{"compound": "AlP", "space_group": "F-43m", "system": "interstitial-type Frank partial dislocation, b = 1/3⟨111⟩, line direction ⟨110⟩, stacking fault on (111), lowest-energy core structure found, dislocation dipole array with core separation 19 Å", "method": "r2SCAN", "remark": "not checked against measurements", "shortest Al-P bond length at the Al core [angstrom]": 2.30, "maximum Al–P bond length at the Al core [angstrom]": 2.55, "d_min(Al-Al) at the Al core [angstrom]": 2.58, "maximum Al–Al bond length at the Al core [angstrom]": 2.69}